We ran r2SCAN meta-GGA on Tl3CuO2 (space group C2/c) and found that its volume is 22 Å³ per atom. When triclinic TaNb<sub>4</sub>Te<sub>4</sub> (space group P-1) is calculated with r2SCAN meta-GGA, the volume is 23 Å³ per atom.